DFT results

reaction H2O* + O* → 2 OH* on Ru(0001) precovered with 9.8 CO per nm², surface cell area 1.02 nm²
functional: RPBE//rev-vdW-DF2
reaction barrier referenced to the separately adsorbed reactants: 0.67 eV
E_a of the reverse step, with the products adsorbed apart as the reference: 0.43 eV
difference in gas-referenced transition-state energy between the covered and clean surfaces (covered − clean): 0.61 eV

O vacancy occupied by two H atoms in amorphous InGaZnO4 with a cooling rate of 270 K ps⁻¹, averaged over sites
functional: HSE06 (relaxed in HSE06) + transition-state theory with r2SCAN prefactors
remark: a learned potential made the glass; not checked against measurements
log10 rate constant (s⁻¹) at 100 °C for M–H → M′–H transfer over the lowest barrier, q = 0: 0.6
log10 rate constant (s⁻¹) at 250 °C for M–H → M′–H transfer over the lowest barrier, q = 0: 4.1
log10 rate constant (s⁻¹) at 400 °C for M–H → M′–H transfer over the lowest barrier, q = 0: 6.0

monoclinic HfO2, Pd-for-Hf substitution (Pd_Hf), in the q = 0 charge state
functional: r²SCAN
Bader charge on a single Hf atom at 3.1 Å from the defect centre: 2.64 e
Bader charge on a single Hf atom at 3.3 Å from the defect centre: 2.65 e
avg. Bader charge (2 Hf sites, 3.4 Å from defect center): 2.65 e
Bader charge on a single O atom at 3.4 Å from the defect centre: -1.30 e
avg. Bader charge (2 Hf sites, 3.6 Å from defect center): 2.65 e
Bader charge on a single O atom at 3.6 Å from the defect centre: -1.29 e

methylated amorphous SiO2 (a model of SiOCH), with 2.8 Si-CH3 and 1.4 OH per nm², reaction C4H12NSi* + NH3 → C4H14N2Si + H* at a full inhibitor layer of bis(dimethylamino)dimethylsilane (bound by SiMe2(NMe2)2 + H* → SiC4H12N* + C2H7N; 0.7 per nm²), 1.45 nm² cell
functional: HSE06-D3(BJ)//r2SCAN+rVV10
remark: r2SCAN+rVV10 missed its lab check on layers' densities and losses; one patch of a glass that a learned potential made; the slab may have a lower form
activation energy from the adsorbed state: 1.52 eV
saddle-point energy relative to the isolated reactants: 1.16 eV
ΔE_rxn (separated reactants → adsorbed products): 0.21 eV
ΔE_rxn (separated reactants → separated products): 1.24 eV
by-product desorption energy: 1.03 eV

diamond cubic Si, H–Fe defect pair (H_i–Fe_i), charge +1, spin 1, about Cs symmetry, nucleus: H with 2 Si at 1.64 to 1.72 Å, part of the defect, 3.09 Å from the atom with the most spin
functional: PBEsol on HSE06 geometries
A_iso(¹H): -27.1 MHz
¹H anisotropic hyperfine constant b (A∥ = a + 2b): 2.06 MHz
net spin within the atom's Voronoi cell: -0.025 electrons

rock-salt AlN co-doped with 4.17 at.% Sr and 4.17 at.% Sn (cation basis), 0 GPa, Al44Sr2Sn2N48 quasirandom supercell, single configuration
functional: r2SCAN+rVV10
effective coordination of Al atoms: 5.8
average first-shell bond length of Al: 2.036 Å
effective coordination of Sn atoms: 6.0
average first-shell bond length of Sn: 2.135 Å
effective coordination of Sr atoms: 6.0
average first-shell bond length of Sr: 2.310 Å

amorphous Al2O3 with 7.2 OH per nm², reaction Mo(C6H6)2 → Mo(C6H6)* + C6H6, 1.11 nm² cell, gas at 10 Pa
functional: transition-state theory on rev-vdW-DF2//r2SCAN+rVV10
remark: this method missed its lab check on sticking probabilities; a higher saddle may lie on the way; a lower path may exist; an upper limit; one patch of a glass that a learned potential made; the slab has a lower form
Arrhenius activation energy at 250 °C, relative to the adsorbed state: 1.81 eV
log10 k_fwd (k_fwd in s⁻¹, adsorbed reactant) at 250 °C: -3.9

β-Si3N4 (space group P63/m), P–B defect pair (P_Si–B_Si), charge +1, spin 1/2, about C1 symmetry, nucleus: N with 3 Si at 1.74 Å, 2.83 Å from the atom with the most spin
functional: PBEsol on HSE06 geometries
isotropic ¹⁴N hfcc: 3.73 MHz
¹⁴N anisotropic hyperfine constant b (A∥ = a + 2b): 4.90 MHz
¹⁴N NQCC: -1.37 MHz
net spin within the atom's Voronoi cell: 0.093 electrons

H2* + Cl* → HCl* + H* over Mo(110) at an Cl precoverage of 8.9 per nm², surface cell area 1.12 nm²
functional: harmonic transition-state theory on r2SCAN+rVV10//rev-vdW-DF2
remark: the same calculation in rev-vdW-DF2 missed its lab check on clean surfaces' barriers; the layer rearranges into a higher form than its reference, and a lower one may exist; the barrier may be too high, as the path starts above the reactants' lowest state
log10 of the reverse rate constant in s⁻¹ at 300 °C, per site at unit coverages: 4.3

SiH3OC(CF3)(CHC(CF3)(O))/Cu(111)
functional: optB88-vdW//rev-vdW-DF2
remark: the same calculation in rev-vdW-DF2 missed its lab check
adsorption energy E_ads (negative = bound): -0.95 eV
formation energy, gas references H2O, CH4, SiH4, HF and H2: 8.27 eV

m-ZrO2 (011) slab in vacuum (P21/c, 8 cation layers), 1 HCl adsorbed on each surface per 38 Å² cell
functional: one-shot HSE06 on r2SCAN+rVV10 orbitals and geometries
remark: not checked against measurements; sensitive to the arrangement of H; the k-mesh can miss a band edge
average ionization potential of the two surfaces: 8.75 eV
E_vac − E_CBM averaged over both faces: 3.29 eV
calculated VBM–CBM gap (counting any surface states): 5.46 eV

Ir(111), with a quarter layer of O in fcc hollows (2×2), band of the symmetric Ir-O stretch of O bonded to three Ir (4 modes per cell), cell area 1.0 nm²
functional: r2SCAN+rVV10
remark: such values missed their lab check in r2SCAN+rVV10
harmonic freq. (intensity-weighted avg.): 538 cm⁻¹

otherwise clean Si(001)-(2×1) surface, reaction F* + H* → HF(g) (recombinative desorption) at the two atoms of one dimer (Ge-F and Ge-H), 2.36 nm² surface cell
functional: transition-state theory on RPBE//r2SCAN+rVV10
remark: r2SCAN+rVV10 missed its lab check on barriers
base-10 logarithm of the barrier-crossing rate constant in s⁻¹ at 400 °C: 1.8
base-10 logarithm of the barrier-crossing rate constant in s⁻¹ at 600 °C: 4.4
base-10 logarithm of the barrier-crossing rate constant in s⁻¹ at 800 °C: 6.1
base-10 logarithm of the barrier-crossing rate constant in s⁻¹ at 1000 °C: 7.2